Computed values

According to DFT-PBEsol, an interstitial helium atom in α-quartz silica (P3_221) has an interstitial helium binding energy of -0.39 eV, a partial atomic volume of a single added He atom of 7.6 Å^3 and a net cell magnetic moment change ΔM for one added He atom of 0.00 μ_B.
According to r2SCAN+rVV10, a (010) slab of triclinic In2Ga3AlAs6 (P1) has a surface energy γ of 0.71 J m⁻².